[DFT-r2SCAN] NbS5TeW2 (P3m1, No. 156) (remark: doubtful: it includes the strain energy of another functional's geometry): E_form = -0.84 eV atom⁻¹
[v2-sregTM] AlGdPd (Pnma, No. 62): density of electronic states g(E) within roughly 0.4 eV on either side of the Fermi level = 0.563 states/eV per atom, degree of spin polarisation around EF = 9.06 %, largest single-site spin moment (m_max) = 6.874 Bohr magnetons
[PET-OMat-S (machine-learned potential)] AlBa2In (R3m, No. 160): stiffness matrix element C44 = 0.97 GPa, Poisson's ratio from the Hill-averaged bulk and shear moduli = 0.206
[HSE03] Ag2CdS3SiTe (Cm, No. 8), biaxial ε∥ = +2.4%, (001) plane: theoretical band-gap energy = 1.25 eV
[mBEEF] Mg2SSe (P-4m2, No. 115), -3% strain applied along the [100] axis: volume = 24.0 A^3/atom
[DFT-r2SCAN] AlB8InP6Sb4 (Pm, No. 6), -2% strain applied along the [010] axis (remark: doubtful: the gap is so narrow that the bands may be crossed or inverted): theoretical minimum direct energy gap = 0.256 eV
[DFT-r2SCAN] Co2Ge6Ni3Pt (Pm, No. 6): volume = 13.3 A^3/atom
[MACE-MPA-0 (machine-learned potential)] AlPt6Zr (P4/mmm, No. 123): lowest optical phonon frequency at Γ (imaginary shown as negative) = 79.47 cm^-1